Computed values

CaB2C2 in P4/mbm / DFT-r2SCAN / heat of formation -0.41 eV per atom